Computed values

- wurtzite AlN(0001) thin film sandwiched between CoAl(110) electrodes under short-circuit conditions, 8-cation-layer film, CoAl electrodes (CsCl structure) strained to the film's lattice, monodomain, sharp interfaces: r²SCAN+rVV10 (remark: not checked against measurements) out-of-plane electric field in the film (negative if it opposes the polarization) 3.2 MV/cm
- gas-phase reaction Ga(OtBu) → Ga(OH) + Me2C=CH2: r²SCAN-D4//PBE0-D3(BJ) (remark: not checked against measurements) reaction enthalpy at 298 K 63.5 kJ/mol
- InGaZnO4 (space group P2/m), zinc vacancy defect (VZn), cation-ordered structure, total magnetic moment 1 μB for q = -1 and 0 μB for q = -2: r2SCAN (remark: one charge is never the lowest (negative U); from an extrapolated curve; such values missed their lab check) relaxation energy (charge -1, from the geometry of charge -2) 0.36 eV, Huang Rhys factor (charge -1, from the geometry of charge -2) 7.0
- an extra In atom in hydrogenated amorphous silicon carbide (SiC:H) with 42% H, charge +1, Fermi level at mid-gap, mean over cells' lowest sites: PBEsol on r²SCAN geometries (remark: not checked against measurements; the glass is a bond-switching model) solution energy (against bulk In) 1.92 eV, solution energy (against a free In atom) -0.80 eV
- a-HfO2 with a surface OH coverage of 6.7 per nm², bis(cyclopentadienyl)dimethylhafnium adsorbed on a full inhibitor layer of butanethiol (bound by BuSH + OH* → C4H9S* + H2O; 3.3 per nm²), less one molecule per cell,, A = 1.19 nm², P = 10 Pa: transition-state theory on rev-vdW-DF2//r²SCAN+rVV10 (remark: not checked against measurements; one patch of a glass that a learned potential made; with estimated vibrations) log10 of the equilibrium fractional coverage by the intact molecule, ignoring reactions (250 °C) -7.6
- a-In–Ga–Zn–O with cation ratio In:Ga:Zn = 3:2:1, In atom (bonded to 5 O; 2.55 Å from the defect) at interstitial H (charge -1; as a hydroxyl; nearest metals In at 2.6 Å, In at 2.7 Å, In at 2.9 Å, In at 2.9 Å and Ga at 3.2 Å): r2SCAN (remark: such values missed their lab check, which had only other elements; a learned potential made the glass; it may ionize in a larger cell; metals trap two of the electrons, and in HSE06 such forms are almost never as stable as charge +1; the sign means little, as η is near 1) quadrupole coupling C_Q of ¹¹⁵In 132 MHz, field-gradient asymmetry η 0.97
- ZnO, phosphorus incorporated on the oxygen sublattice (PO), charge 0, spin 1/2, about C1 symmetry, nucleus: O with 4 Zn at 1.96 to 1.99 Å, 3.29 Å from the atom with the most spin: PBEsol on HSE06 geometries isotropic ¹⁷O hyperfine coupling a -9.79 MHz, axial ¹⁷O hyperfine coupling b (A∥ = a + 2b) -5.98 MHz, quadrupole coupling eQVzz/h of ¹⁷O -0.52 MHz, net spin on the atom (in its Voronoi cell) 0.037 electrons
- CH3C/Rh(211), 1.07 nm² of surface per periodic cell: rev-vdW-DF2 work function (0.9 per nm²) 4.78 eV, mean Bader charge per adsorbate (0.9 per nm²) -0.21 e, work function (2.8 per nm²) 4.30 eV, mean Bader charge per adsorbate (2.8 per nm²) -0.29 e, work function (3.7 per nm²) 4.12 eV, mean Bader charge per adsorbate (3.7 per nm²) -0.26 e
- NH3 adsorbed on dried amorphous SiO2, with strained, exposed Si and 1.4 free OH per nm², coverage 0.69 per nm², intact: RPA@PBEsol//r²SCAN+rVV10 (remark: the same calculation in CCSD(T)-corrected RPA+rSE missed its lab check; one small patch, and a learned potential made the glass; the surface is metastable, as it has a lower form) adsorption energy (negative if bound) -1.48 eV
- Pt(111)/wz-Al0.67Sc0.33N(0001)/Pt(111) heterostructure under short-circuit conditions, 8 cation planes thick, ordered alloy with zigzag chains of the rarer cation, fcc Pt strained to fit the film, abrupt single-domain model, with 1/3 N added for each outermost cation at its top interface, polarized away from the top interface, planes counted from the interface that the polarization points away from: r²SCAN+rVV10 (remark: not checked against measurements) density of states at the Fermi level in cation plane 1 0.013 per eV per cation, density of states at the Fermi level in cation plane 2 0.0040 per eV per cation, density of states at the Fermi level in cation plane 3 0.00036 per eV per cation, density of states at the Fermi level in cation plane 4 0.00012 per eV per cation, density of states at the Fermi level in cation plane 5 0.00038 per eV per cation, density of states at the Fermi level in cation plane 6 0.00082 per eV per cation
- dissociative ionization of gas-phase AlH2I by electron impact to give AlH2⁺ + I + 2e⁻: B2GP-PLYP-D3(BJ)//ωB97X-D3(BJ) (remark: not checked against measurements) thermochemical threshold energy at 0 K 10.66 eV
- zinc-blende GaAs (space group F-43m), P on Ga's site, charge +2: r2SCAN Bader charge of As (mean over 4 atoms 2.4 Å from the defect's centre) -0.37 e, Bader charge of Ga (mean over 12 atoms 4.0 Å from the defect's centre) 0.66 e
- decomposition of chemisorbed or physisorbed SiH3F to surface-bound SiH2F and H on Ni/Si-terminated NiSi(111): harmonic transition-state theory on RPBE//rev-vdW-DF2 (remark: no saddle was found on the path) log10 of the backward rate constant in s⁻¹ (300 °C, per site at unit coverages) 1.3, log10 of the reaction probability per collision from the gas (300 °C) -5.6
- Ti5Si3 (space group P63/mcm), Au migration by the vacancy mechanism, on Ti's site, paired with a vacancy of Ti: PBEsol on r²SCAN geometries (remark: not checked against measurements) solute-vacancy binding energy (positive if they attract) 0.27 eV
- the gas-phase dissociative ionization e⁻ + SnEt2 → SnEt⁺ + C2H5 + 2 e⁻: r²SCAN-D4//ωB97X-D3(BJ) (remark: not checked against measurements) thermochemical threshold energy at 0 K 8.72 eV
- C in an interstitial site of the (112) symmetric tilt grain boundary about [1-10] in θ-CuAl2, area per solute atom of 0.83 nm²: RPBE (remark: not checked against measurements; the fracture surfaces are metastable) Rice-Wang change in the work of separation per solute atom (negative if embrittling) (solute at its most stable site on either fracture surface) 0.01 eV
- antipolar Pbca HfO2 co-doped with 12.5% Ta on the cation sublattice and 6.25% N on the anion sublattice, fully relaxed, single Hf28Ta4O60N4 SQS: r²SCAN+rVV10 volume per cation site 32.64 Å³
- CHF3 adsorbed on W(110), with half a layer of O in threefold hollows (2×1), coverage 0.88 per nm², intact: rev-vdW-DF2 (remark: not checked against measurements) adsorption energy (negative if bound) -0.24 eV
- aqueous cleavage of the Si-O bond of Si(OSi(OH)3)F2-OSi(OH)3 (a cluster model of SiO2) by HF, 3 added explicit waters, c(etchant) = 1 mol/L, along the associative path: PBE0-D3(BJ)/SMD//B3LYP-D4 (remark: this method missed its lab check) Gibbs energy of the reactant complex relative to the separated reactants (25 °C) 5.1 kJ/mol, Gibbs energy of the first transition state relative to the separated reactants (Si-F forms and H transfer, 25 °C) 35.5 kJ/mol, Gibbs energy of the first intermediate relative to the separated reactants (adduct, 25 °C) 11.2 kJ/mol, Gibbs energy of the second intermediate relative to the separated reactants (adduct, 25 °C) 25.2 kJ/mol, Gibbs energy of the third transition state relative to the separated reactants (Si-O breaks, 25 °C) 32.4 kJ/mol, Gibbs energy of the product complex relative to the separated reactants (25 °C) 22.9 kJ/mol
- gas-phase reaction Hf(vinyl)Cl3 → HfCl3 + vinyl: a collision-limit estimate on ωB97M(2)//PBE0-D3(BJ) (remark: not checked against measurements) log10 of an upper bound on the high-pressure rate constant in s⁻¹ (200 °C) -21.3, log10 of an upper bound on the high-pressure rate constant in s⁻¹ (300 °C) -14.4, log10 of an upper bound on the high-pressure rate constant in s⁻¹ (400 °C) -9.5
- Al-substituted polar orthorhombic Hf0.5Zr0.5O2 with Al on 6.25% of cation sites and 1.56% of the O sites vacant to compensate it, film orientation (111), biaxial strain +1%, one Hf15Zr15Al2O63 SQS, switching path: uniform, polar ↔ spacer layer swap: HSE06 on r²SCAN+rVV10 geometries (remark: not checked against measurements; the band's highest image may be no saddle; may be too low, as this method's own top may lie elsewhere; another path to the same state is lower) switching barrier 33.9 meV per formula unit
- amorphous In-Ga-Zn oxide (In:Ga:Zn = 5:1:3), O atom (bonded to 1 Ga and 2 Zn; 3.67 Å from the defect) at interstitial H (charge +1; as a hydroxyl; nearest metals Zn at 2.2 Å, Ga at 2.4 Å, In at 2.5 Å, In at 2.8 Å and In at 2.9 Å): LAK on r²SCAN geometries (remark: such values missed their lab check; a learned potential made the glass) quadrupole coupling C_Q of ¹⁷O 4.98 MHz
- reaction Mo(N(CH3)2)4* → Mo(N(CH3)2)3* + N(CH3)2* on Mo(110) precovered with 4.6 H per nm², 1.75 nm² of surface per periodic cell: harmonic transition-state theory on rev-vdW-DF2 (remark: this method missed its lab check on clean surfaces' barriers; may be too fast, as any rise to the separated fragments isn't counted) log10 of the forward rate constant in s⁻¹ (200 °C) 12.7, log10 of the forward rate constant in s⁻¹ (300 °C) 12.7, log10 of the forward rate constant in s⁻¹ (400 °C) 12.6, log10 of the reaction probability per collision from the gas (300 °C, if the layer doesn't block it) 0.0
- H3O⁺-assisted cleavage of the Si–O bond by HF in water for the Si(OSiH3)(OH)2-OSiH3 cluster model of SiO2, 3 more waters included explicitly, 1 mol dm⁻³ etchant with its components already associated, proceeds associatively: ωB97M-V/C-PCM//B3LYP-D4 (remark: this method missed its lab check) Gibbs energy of the third intermediate relative to the separated reactants (adduct, 25 °C) 38.1 kJ/mol, Gibbs energy of the fourth transition state relative to the separated reactants (Si-O breaks, 25 °C) 38.8 kJ/mol, Gibbs energy of the product complex relative to the separated reactants (25 °C) 22.4 kJ/mol
- interstitially incorporated O2 molecule in amorphous indium-gallium oxide (In:Ga molar ratio of 3:1), referenced to O2 gas with the Fermi level at the bottom of the conduction band, in the configuration beside a void that for defect charge 0 is triplet O2, one oxygen atom bonded to no metal and the other to indium at 2.49 Å: DD-PBE0 (remark: a learned potential made the glass; not checked against measurements, and a related check on crystals missed; without dispersion; one site in one model) formation energy (charge 0) 1.18 eV, formation energy (charge -1) 0.57 eV, formation energy (charge -2) 0.33 eV
- one additional F atom incorporated in an amorphous WSi2 matrix, in one cell, at the highest saddle of the easiest endless path, with nearby atoms Si 1.76, Si 1.98, W 2.45 Å away: r2SCAN (remark: a learned potential made the glass) Bader charge of F -0.98 e, rough partial volume of F 14.8 Å³, largest displacement of a host atom (one of Si) 0.88 Å
- breakdown of CHNH already adsorbed on Co/Si-terminated CoSi(100) into CH* and NH*: optB88-vdW//rev-vdW-DF2 (remark: the same calculation in rev-vdW-DF2 missed its lab check) activation barrier from the adsorbed reactant 1.35 eV
- hydroxylated rutile SnO2(110), with 4.7 terminal OH and 4.7 bridging OH per nm², after adsorbing 4.7 HCl per nm², simulation cell with a 1.29 nm² cross-section parallel to the surface: r²SCAN+rVV10 (remark: sensitive to the slab's thickness) shift of the vacuum level from the unmodified surface (against the potential deep in the slab) 0.65 eV
- atomic Al adsorbed on Al/Ir-terminated IrAl(110): rev-vdW-DF2 (remark: this method missed its lab check) formation energy (against Al(s)) -0.88 eV
- wurtzite Ga0.75Sc0.25N with 16.7% B on the cation sublattice, fully relaxed, single Ga28Sc12B8N48 SQS: HSE06 on r²SCAN+rVV10 geometries (remark: this method missed its lab check) theoretical band gap (counting any defect levels) 3.4 eV
- the gas-phase dissociative electron attachment e⁻ + MoO2(NEtMe) → MoO2 + NEtMe⁻: PBE0-D3(BJ)//ωB97X-D3(BJ) (remark: not checked against measurements) thermochemical threshold energy at 0 K 3.31 eV
- gas-phase ion-pair dissociation e⁻ + SiFClBrI → SiFBrI⁺ + Cl⁻ + e⁻: PBE0-D3(BJ)//ωB97X-D3(BJ) (remark: not checked against measurements) thermochemical threshold energy at 0 K 8.79 eV